Computed values

Crystal, Space group, System, Functional, Result
CeC3O6H3, R3m, -, PBEsol, spin polarization near the Fermi level 91.84 %; highest spin moment of any atom 0.955 Bohr magnetons
GeSe, -, "free-standing 2D crystal, under an in-plane biaxial strain of +0.8%", PBEsol, ionization energy 4.44 eV
AgNO3, R3c, "+2% [0001] uniaxial strain, lateral dimensions fixed", PBEsol, mean nearest-neighbour distance 1.495 angstrom; shortest bond length from N to its first coordination sphere 1.263 angstrom; d_max from N to its first coordination shell 1.263 angstrom
BaSrHf2O6, R3m, -, PBEsol, computed E_g^dir 3.659 eV